Calculated properties

We ran PBEsol on antipolar orthorhombic (Pbca) Hf0.5Zr0.5O2 with Pb on 9.38% of the cation sites and compensating vacancies on 4.69% of the O sites (stress-free, one quasi-random Zr15Hf14Pb3O61 cell) (remark: not checked against measurements) and found that its energy relative to the polar Pca21 phase is -9.1 meV per formula unit.

We ran RPA@PBEsol//r²SCAN+rVV10 on SiH2Cl2 adsorbed on TiN(111), with a full layer of NH in the places of the next N (coverage 1.08 per nm², intact) (remark: not checked against measurements; an idealized termination) and found that its adsorption energy (negative if bound) is -0.28 eV.

We ran ωB97M(2) with measured sublimation enthalpies and rev-vdW-DF2's formation energy of the solid on the reaction TiCl₄(g) + 8 SiH₃Cl(g) → TiSi₂(s) + 6 SiCl₂(g) + 12 H₂(g), per TiCl₄ consumed (remark: the same calculation in ωB97M-V missed its lab check) and found that its reaction enthalpy at 298 K is 7.80 eV.

When the reaction Ru(CO)* → Ru* + CO* on Ru(0001) is calculated with r²SCAN+rVV10//rev-vdW-DF2 (remark: this method puts whole depositions too far uphill), the reaction energy (each species adsorbed separately) is -0.21 eV.

When the reaction C5H9O2* + H2O → tBuCOOH + OH* at a full inhibitor layer of pivalic acid (bound by tBuCOOH + OH* → C5H9O2* + H2O; 2.8 per nm²) on amorphous SiO2 with 4.1 OH per nm² (1.45 nm² cell) is calculated with rev-vdW-DF2//r²SCAN+rVV10 (remark: r2SCAN+rVV10 missed its lab check on layers' densities and losses; one patch of a glass that a learned potential made; the slab has a lower form), the reaction energy (from the separated reactants to the adsorbed products) is -0.38 eV, the reaction energy (from the separated reactants to the separated products) is 0.24 eV and the desorption energy of the gaseous product is 0.62 eV.

We ran LAK on r²SCAN geometries on an O atom (bonded to 2 Ga and 1 Zn; 3.08 Å from the defect) at an O vacancy (charge 0; the missing O was bonded to 1 In, 1 Ga and 1 Zn; nearest metals Ga at 1.7 Å, In at 1.8 Å, Zn at 2.5 Å, Zn at 3.3 Å and Zn at 3.5 Å) in amorphous InGaZnO_x (In/Ga/Zn molar ratio 1/3/6) (remark: such values missed their lab check; a learned potential made the glass) and found that its quadrupole coupling C_Q of ¹⁷O is 5.12 MHz.

We ran ωB97M-V//ωB97X-D3(BJ) on the gas-phase dissociation TiCpH2⁻ → TiH2⁻ + Cp (remark: not checked against measurements; a ground state's spin is unsure) and found that its dissociation energy at 0 K is 4.49 eV.

We ran HSE06 on free-standing 2H-MoTe₂ monolayer with an C interstitial inside the layer (remark: such sites, shapes and spins missed their lab check) and found that its Bader charge of the C atom (charge -2) is -0.94 e.

We ran transition-state theory on optB88-vdW//r²SCAN+rVV10 on trichloro(cyclopentadienyl)hafnium adsorbed on a full inhibitor layer of butanethiol (bound by BuSH → C4H9S* + ½ H2; 6.1 per nm²), less one molecule per cell, on clean (111) surface of copper (1.48 nm² cell) (remark: not checked against measurements; with estimated vibrations) and found that its log10 of the rate constant of molecular desorption in s⁻¹ (150 °C) is 10.0, its log10 of the rate constant of molecular desorption in s⁻¹ (250 °C) is 11.5 and its log10 of the rate constant of molecular desorption in s⁻¹ (350 °C) is 12.5.

When a Br atom (bonded to Zr; accepting 2 H bonds from O; one of 4 alike) of intact adsorbed ZrBr4 on hydroxylated α-Al₂O₃ (0001) facet with bridge-bonded OH at a surface concentration of 15.3/nm² (coverage 0.73 per nm²) is calculated with r²SCAN ΔSCF on r²SCAN+rVV10 geometries (remark: its lab check passed, but had no case like this), the core-level Br 3d5/2 binding energy (from the vacuum level of the adsorbate-free surface, calibrated to one measured line) is 72.37 eV.

When the reaction 1/2 [CoCl2]2(g) + SiCl4(g) + 3 H2(g) → CoSi(s) + 6 HCl(g) is calculated with optB88-vdW//rev-vdW-DF2 (remark: this method missed its lab check, putting depositions too far uphill), the electronic reaction energy is 1.57 eV, the reaction free energy with each gas at 1 bar (200 °C) is 0.62 eV, the reaction free energy with each gas at 1 bar (300 °C) is 0.42 eV and the reaction free energy with each gas at 1 bar (400 °C) is 0.22 eV.

When Si-O cleavage by aqueous HF/CH3COOH in a SiF₃-OSiH₃ cluster representing SiO₂ (3 further explicit waters, etchant at 1 mol/L, its parts already together, associative path) is calculated with ωB97M-V/SMD//B3LYP-D4 (remark: this method missed its lab check), the Gibbs energy of the reactant complex relative to the separated reactants (25 °C) is 22.0 kJ/mol, the Gibbs energy of the first transition state relative to the separated reactants (Si-F forms and H transfer, 25 °C) is 24.9 kJ/mol, the Gibbs energy of the first intermediate relative to the separated reactants (adduct, 25 °C) is -3.6 kJ/mol, the Gibbs energy of the second transition state relative to the separated reactants (Si-O forms and 2 H transfers, 25 °C) is 12.6 kJ/mol, the Gibbs energy of the second intermediate relative to the separated reactants (adduct, 25 °C) is -11.3 kJ/mol and the Gibbs energy of the third transition state relative to the separated reactants (Si-O breaks, 25 °C) is 16.7 kJ/mol.

When the aqueous cleavage of the Ge-Si bond of Ge(SiH3)(OH)2-SiH3 (a cluster model of SiGe) by water (helped by H3PO4) (3 further explicit waters, etchant at 1 mol/L, direct path with no adduct) is calculated with ωB97M-V/SMD//B3LYP-D4 (remark: this method missed its lab check; a lower path may exist; ωB97M-V's barriers for Ge and SiGe are far above those from measured etch rates), the gas-phase electronic part of the Gibbs energy barrier at 25 °C is 178.1 kJ/mol, the continuum solvation part of the Gibbs energy barrier at 25 °C is -72.5 kJ/mol, the zero-point part of the Gibbs energy barrier at 25 °C is 7.6 kJ/mol, the thermal enthalpy part of the Gibbs energy barrier at 25 °C is -5.6 kJ/mol and the entropic (-TΔS) part of the Gibbs energy barrier at 25 °C is 67.0 kJ/mol.

When the aqueous binding of C₂O₄²⁻ to [Ni(H₂O)₆]²⁺ yielding [Ni(C₂O₄)(H₂O)₄] + 2 H₂O (ligand, in any protonation state: oxalate) is calculated with ωB97M-V/C-PCM//B3LYP-D4 with no outer waters (remark: the same calculation in ωB97M-V/SMD missed its lab check), the log10 of the binding constant at 25 °C is 21.5.

We ran DD-PBE0 on HSE06 geometries on a nearest-neighbor Vac_O–Vac_Hf pair in ferroelectric orthorhombic hafnium oxide (charge -3, spin 1/2, on the O site with 3 Hf at a mean 2.10 Å, about C1 symmetry, nucleus: O with 3 Hf at 2.05 to 2.16 Å, 2.11 Å from the atom with the most spin) (remark: the electron may be partly the host's own) and found that its isotropic ¹⁷O hyperfine coupling a is -9.23 MHz, its axial ¹⁷O hyperfine coupling b (A∥ = a + 2b) is -1.47 MHz, its quadrupole coupling eQVzz/h of ¹⁷O is 2.28 MHz and its net spin on the atom (in its Voronoi cell) is 0.037 electrons.

When a Ga atom (bonded to 4 O; 3.07 Å from the defect) at interstitial H (charge -1; as a hydroxyl; nearest metals Ga at 2.4 Å, Zn at 2.5 Å, In at 2.6 Å, Zn at 2.7 Å and Ga at 3.1 Å) in amorphous InGaZnO_x (In/Ga/Zn molar ratio 2/1/1) is calculated with LAK on r²SCAN geometries (remark: such values missed their lab check; a learned potential made the glass; metals trap two of the electrons, and in HSE06 such forms are almost never as stable as charge +1; includes a lasting rearrangement of the glass), the quadrupole coupling C_Q of ⁷¹Ga is 17.4 MHz.

We ran r2SCAN on N_O in amorphous Ga-Zn oxide (Ga:Zn = 1:2) (at an O site originally bonded to Ga at 1.92 Å, Zn at 1.96 Å, Zn at 1.99 Å, Zn at 2.09 Å) (remark: a learned potential made the glass; not checked against measurements, and a related check on crystals missed; one site in one model) and found that its transition level above valence band (+1/-1) is 0.19 eV.

We ran r²SCAN+SOC on Ni₃Sb (Pmmn, orthorhombic) (with the a axis shorter than b) (remark: not checked against measurements) and found that its electron-phonon coupling constant λ is 0.228, its transport electron-phonon coupling constant λ_tr (along a) is 0.266, its transport electron-phonon coupling constant λ_tr (along b) is 0.245, its transport electron-phonon coupling constant λ_tr (along c) is 0.259 and its logarithmic average phonon energy ω_log is 16.3 meV.

When an additional O atom in a-Ti₃₅Si₂₂N₄₃ (mean over cells) is calculated with r²SCAN on a learned potential's geometries (remark: a learned potential made the glass), the mean hop length along the easiest endless path is 1.3 Å.

We ran ωB97M-V/SMD//B3LYP-D4 with 12 explicit outer waters on aqueous [MoO2(C6H5O2)(OH)(H2O)] (octahedral, singlet, ligand bound by 1 phenolic O and 1 phenolic OH, protonated at coordinated phenolic O; ligand, in any protonation state: catecholate) and found that its total intrinsic atomic orbital charge on the outer waters is 0.23 e.

We ran ωB97M-V//ωB97X-D3(BJ) on the gas-phase dissociation TiCp2Me⁺ → TiCp2⁺ + CH3 (remark: not checked against measurements) and found that its dissociation energy at 0 K is 1.54 eV.

We ran LDA on polar orthorhombic ZrO₂ (No. 29) with Sr on 6.25% of cation sites, filling adjacent cation planes perpendicular to the b axis one after another, and compensating vacancies on 3.12% of O sites (stress-free, Zr30Sr2O62 cell, single domain, axis 1 the long one and 3 along the polarization as counted from fluorite) (remark: not checked against measurements) and found that its elastic constant C11 is 349 GPa, its elastic constant C22 is 353 GPa, its elastic constant C33 is 365 GPa, its elastic constant C23 is 130 GPa, its elastic constant C13 is 120 GPa and its elastic constant C12 is 146 GPa.

We ran DD-r²SCAN + one-dimensional multiphonon theory with HSE06 coupling on C on O's site in β-Ga2O3 (C2/m) (on the O site with 3 Ga neighbours at a mean 1.91 Å, net spin 1 μB at charge +3 and 0 μB at charge +2, in a metastable form at charge +2) (remark: it has rearranged away from the named sites; one charge is never the lowest (negative U); near or past the s-wave limit, so it only shows fast capture; such values missed their lab check badly, and real capture can be far faster) and found that its direct multiphonon capture cross-section at 300 K (electron capture at charge +3) is 3.4e-13 cm².

When the reaction Al(CH3CH(CH2)CH3)(CH2CHCH2)* → Al(CH3CH(CH2)CH3)* + CH2CHCH2* on Al/Ni-terminated NiAl(110) is calculated with rev-vdW-DF2 (remark: this method missed its lab check; no saddle was found on the path), the energy of the proposed path's top above the adsorbed reactant is 0.28 eV.

When solid W(C5Me5)(C4H6)(NO) (C4H6 has SMILES C=CC=C) (molecular crystal, space group P21/c, 4 formula units per primitive cell, hypothetical packing copied from the Mo analogue) is calculated with rev-vdW-DF2, the mean W-N bond length is 1.800 Å, the mean W-C bond length is 2.312 Å, the shortest intermolecular O-H contact is 2.40 Å, the shortest intermolecular C-H contact is 2.69 Å and the shortest intermolecular N-H contact is 2.63 Å.

When β′-AgZn (Pm-3m) ((111) top surface, current in that plane and perpendicular to [10-1], single crystal with fully diffuse surfaces) is calculated with r²SCAN + a Boltzmann size-effect model (remark: not checked against measurements; its bulk resistivity comes from a calculation that missed its lab check), the thin-film resistivity at 295 K (5 nm thick) is 14.6 μΩ cm, the thin-film resistivity at 295 K (10 nm thick) is 10.0 μΩ cm and the thin-film resistivity at 295 K (20 nm thick) is 7.57 μΩ cm.

When monoclinic P21/c Hf₀.₅Zr₀.₅O₂ with 12.5% cation-site Tb doping and 3.12% of O sites vacant for charge compensation (stress-free, one quasi-random Hf14Zr14Tb4O62 cell) is calculated with r²SCAN+rVV10, the density is 7.918 g/cm³ and the effective polar phonon frequency is 335 cm-1.

When a germanium dangling bond back-bonded to three germanium atoms near the interface of SiO₂ with Ge(001) (0.7 Å into the Ge from interface 1, total charge 0, reaction: Ge• + H2 → Ge-H + H) is calculated with r2SCAN (remark: one path at one site in one model; only H's modes are counted; not checked against measurements), the zero-point correction to the forward barrier (with hydrogen) is -0.122 eV, the zero-point correction to the forward barrier (with deuterium) is -0.086 eV, the zero-point correction to the reverse barrier (with hydrogen) is -0.007 eV, the zero-point correction to the reverse barrier (with deuterium) is -0.005 eV, the zero-point correction to the reaction energy (with hydrogen) is -0.115 eV and the zero-point correction to the reaction energy (with deuterium) is -0.081 eV.

We ran LC-ωPBE-D3(BJ)/SMD//B3LYP-D4 on hydrolytic Si–N bond scission by H₃O⁺ in aqueous acid for silicon oxynitride modeled as the Si(OSiH₃)₂(NH₂)-NHSiH₃ cluster (3 further explicit waters, etchant at 1 mol/L, associative path) (remark: this method missed its lab check; in ωB97M-V/SMD it lies below a neighboring minimum, so is no barrier from that side) and found that its Gibbs energy of the second transition state relative to the separated reactants (H transfer, 25 °C) is 8.0 kJ/mol.

We ran r²SCAN+rVV10 with HSE06 band edges on the point defect Cr_Ge in α-germanium telluride (remark: this method missed its lab check) and found that its lowest stable charge is -1 e.

When Ga,Nb co-doped antipolar orthorhombic Pbca Hf₀.₅Zr₀.₅O₂ with 12.5% Ga and 12.5% Nb on the cation sites (stress-free, one quasi-random Hf12Zr12Ga4Nb4O64 cell) is calculated with r²SCAN+rVV10, the volume per cation site is 32.34 Å³.

When the junction with 2 monolayers of bcc Mo(110) between two fcc Cu(111) electrodes (listed from the bottom up, matched at 10:8:10 surface cells, strained by up to 1.1%, each crystal's close-packed rows turned from the last one's by 6° then 6°, the two leads twinned) is calculated with r2SCAN (remark: an idealized interface), the interlayer spacing (between the Mo and the upper Cu) is 2.26 Å and the shortest Mo-Cu distance (between the Mo and the upper Cu) is 2.63 Å.